According to r2SCAN+rVV10, a slab model of the tetragonal Hf0.5Zr0.5O2 (101) surface (P42/nmc, free-standing, 6 cation layers) (indexed on a 3.6 × 3.6 × 5.2 Å cell, Hf and Zr in alternate planes, bare, doped with 1 Ta for Hf and 1 N for O per 45 Å² cell, dopants in the middle layers) (remark: not checked against measurements; the doped film is only metastable) has a d_min(Ta–N) of 1.91 angstrom and a mean change in the vectors of bonds distant from the dopant sites of 0.10 angstrom.